First-principles data

## single Ru atom on unsupported 1H-phase WS2 monolayer with one substitutional O at an upper-face S site
HSE06+rVV10 on r2SCAN+rVV10 geometries results
remark: the same calculation in r2SCAN+rVV10 missed its lab check
−ΔE_ads at the most stable site, relative to the free atom: 2.22 eV
transition-state energy relative to the isolated atom, for passage through the sheet: 1.50 eV
energy relative to an adatom on the pristine sheet at its deepest site: 0.01 eV
energy relative to an adatom on the pristine sheet at the transition state for passing through: 3.73 eV

## the gas-phase ion-pair formation e⁻ + MoF5Cl → MoF5⁺ + Cl⁻ + e⁻
CCSD(T)//ωB97X-D3(BJ) results
remark: not checked against measurements; some of this molecule's thresholds have a large triples correction
thermodynamic threshold energy at 0 K: 8.60 eV

## TiH(NH)(ads) → Ti(NH)(ads) + H(ads) on TiN(100) with mixed N/Ti termination
harmonic transition-state theory on optB88-vdW//rev-vdW-DF2 results
remark: the same calculation in rev-vdW-DF2 missed its lab check on barriers
log10(k_f/s⁻¹) at 200 °C: -2.2
log10(k_f/s⁻¹) at 300 °C: 0.6
log10(k_f/s⁻¹) at 400 °C: 2.5
lg(k_rev/s⁻¹) at 300 °C, site-normalised, unit coverages: 10.1

## electron-induced dipolar dissociation (DD) of an isolated As(SiH3) molecule into [SiH3]⁺ and As⁻
PBE0-D3(BJ)//ωB97X-D3(BJ) results
remark: not checked against measurements
thermodynamic threshold energy at 0 K: 9.90 eV

## isolated neutral Mn–Rb atom pair, lowest electronic state found, relative to the separate atoms
scalar-relativistic Hartree-Fock results
remark: not checked against measurements
interatomic potential at 1.2 Å: 58.21 eV
interatomic potential at 1.3 Å: 41.00 eV
interatomic potential at 1.4 Å: 29.44 eV
interatomic potential at 1.5 Å: 21.67 eV
interatomic potential at 1.6 Å: 16.28 eV
interatomic potential at 1.8 Å: 9.930 eV

## hydrogen interstitial close to the amorphous Al2O3/amorphous In3GaZn2O8 interface, 3.3 Å into the amorphous In3GaZn2O8 from interface 2, bonded to 1 O at charge +1, bonded to 1 In + 1 Zn at charge -1
r²SCAN results
remark: one site in one model; shallow levels aren't counted
q for E_VBM ≤ E_F ≤ E_CBM in a-In3GaZn2O8: 1 e

## a-InGaO (In:Ga = 2:1), In atom (bonded to 6 O; 2.38 Å from the defect) at interstitial H (charge +1; as a hydroxyl; nearest metals In at 2.4 Å, In at 2.6 Å, In at 2.7 Å, In at 2.7 Å and Ga at 2.9 Å)
r²SCAN results
remark: such values missed their lab check, which had only other elements; a learned potential made the glass; the sign means little, as η is near 1
C_Q (e²qQ/h) of ¹¹⁵In: -89 MHz
quadrupolar asymmetry parameter η_Q: 0.94

## N occupying the oxygen site in amorphous 1:4:1 In-Ga-Zn oxide, at an O site originally bonded to Ga at 1.83 Å, Ga at 1.92 Å, Ga at 2.15 Å
DD-PBE0 results
remark: a learned potential made the glass; not checked against measurements, and a related check on crystals missed; a single hole may be bound too weakly; one site in one model; includes a lasting rearrangement of the glass
defect correlation energy U_eff: -0.38 eV